Computed values

Li2Ac3Rh7 (Cm), (001) surface | r2SCAN meta-GGA | surface energy: 1.1 J/m2
HgV<sub>2</sub>O<sub>6</sub>(201) surface (C2/m) | r²SCAN+rVV10 | ionization energy: 7.8 eV